crystal & symmetry & functional & result \\
\hline
As2O5 & C2/c & derived from diffusion Monte Carlo on cohesion (with LDA's fixed nodes) and from the RPA on formation and cohesion (on r2SCAN's orbitals) & shortfall of the RPA's cohesive energy 0.22 eV per atom \\
Li$_5$NiN$_2$ (lithium nickel nitride) & P$\bar{3}$m1 & DFT-PBEsol & largest atomic moment 0.65 μB; magnetisation 0.14 T; size of the spin polarisation at Fermi level 98 %; lead of parallel spins over the best other order 4 meV per magnetic atom \\